[r2SCAN+rVV10] orthorhombic C₉H₅ClCrO₃ in P2₁2₁2₁, No. 19: dNN(H–C) = 1.08 Å, dNN(C–O) = 1.16 Å, smallest carbon–carbon separation d_min = 1.41 Å, dNN(C–Cl) = 1.73 Å, dNN(Cr–C) = 1.81 Å
[r2SCAN meta-GGA] orthorhombic AgAu in Pmmn, No. 59: smallest silver–silver separation d_min = 2.88 Å, smallest gold–gold separation d_min = 2.88 Å
[r2SCAN meta-GGA] orthorhombic La₅IrGa₂ in Pbam, No. 55: dNN(La–Ir) = 2.77 Å, dNN(La–Ga) = 3.21 Å
[r2SCAN meta-GGA] cubic TmNiBi in F4̄3m, No. 216: dNN(Ni–Bi) = 2.76 Å, dNN(Tm–Ni) = 2.76 Å
[r2SCAN+rVV10] trigonal Nb₃SeICl₆ in P3m1, No. 156: dNN(Nb–Cl) = 2.41 Å, dNN(Nb–Se) = 2.53 Å, dNN(Nb–I) = 2.96 Å
[r2SCAN+rVV10] CsLiPbBr4 in P21/m: dNN(Li–Br) = 2.42 Å, dNN(Pb–Br) = 2.97 Å, dNN(Cs–Br) = 3.43 Å
[r2SCAN meta-GGA] monoclinic Hg₂AsP₂Cl in C2/c, No. 15: smallest phosphorus–phosphorus separation d_min = 2.19 Å, dNN(As–P) = 2.33 Å, dNN(Hg–P) = 2.45 Å, dNN(Hg–Cl) = 3.06 Å
[r2SCAN meta-GGA] Cu2ZrSe2S in C2/m: dNN(Cu–S) = 2.34 Å, dNN(Cu–Se) = 2.40 Å, dNN(Zr–S) = 2.52 Å
[r2SCAN+U] Ga2NpCl6 in P42/mnm: dNN(Np–Cl) = 2.60 Å, dNN(Ga–Cl) = 2.88 Å
[r2SCAN meta-GGA] cubic HfIrPdAl in F4̄3m, No. 216: dNN(Hf–Ir) = 2.75 Å, dNN(Ir–Al) = 2.75 Å, dNN(Pd–Al) = 2.75 Å
[r2SCAN meta-GGA] tetragonal ScMgRh₂ in P4/mmm, No. 123: dNN(Mg–Rh) = 2.72 Å, dNN(Sc–Rh) = 2.72 Å
[r2SCAN meta-GGA] Y6MgAl3 in P21/m: dNN(Y–Al) = 3.04 Å, dNN(Y–Mg) = 3.13 Å, smallest yttrium–yttrium separation d_min = 3.14 Å